{"compound": "monoclinic Zr3HfMg2N6", "space_group": "C2/m", "method": "DFT (r2SCAN)", "minimum atomic pair distance r_min [Å]": 2.229}